Simulation summary

| formula | space group | theory | optical permittivity ε_opt | refraction index | n_max − n_min | sub-bandgap reflectance | electronic polarizability α_e [Å³ per formula unit] |
|---|---|---|---|---|---|---|---|
| Sr3GeO | Imma | hybrid DFT (HSE06) | 11.5 | 3.39 | 0.097 | 0.297 | 23.6 |
| NaCu3Te2 | R-3m | hybrid DFT (HSE06) | 8.74 | 2.96 | 0.456 | 0.245 | 21.3 |